Simulation summary

| Compound | Case | Method | Remark | Result |
|---|---|---|---|---|
| breakdown of Al(CH3)F2 already adsorbed on molybdenum (110) into AlF2* and CH3* | - | rev-vdW-DF2 | this method missed its lab check; no saddle, as the path falls straight to the products | E_max(proposed path) − E(adsorbed reactant) 0.04 eV; Ea,app along the proposed path (gas-phase reactant as reference) -1.76 eV |
| the reaction Mo((CH3)3CN)(N(CH3)2)* → Mo((CH3)3CN)* + N(CH3)2* on Si-terminated hexagonal MoSi2(10-11) | - | r2SCAN+rVV10//rev-vdW-DF2 | the same calculation in rev-vdW-DF2 missed its lab check; the surface itself rearranges; no saddle, and the path may rise further | E_max(proposed path) − E(adsorbed reactant) 0.96 eV |
| reaction AlH3(N(CH3)3)* → AlH2(N(CH3)3)* + H* on Ir(111) precovered with 11.6 Al per nm² | 1.03 nm² surface supercell | r2SCAN+rVV10//rev-vdW-DF2 | the same calculation in rev-vdW-DF2 missed its lab check on clean surfaces' barriers; the surface itself rearranges; an adsorbed state may be short-lived; the search may have missed a lower arrangement of the layer; no saddle, as the path falls straight to the products | E_max(proposed path) − E(adsorbed reactant) 0.00 eV |
| HCO(a) → CO(a) + H(a) on the Ru(0001) facet | - | r2SCAN+rVV10//rev-vdW-DF2 | the same calculation in rev-vdW-DF2 missed its lab check; no saddle, as the path falls straight to the products; the top lies below the separated reactants or products | E_max(proposed path) − E(adsorbed reactant) -0.02 eV |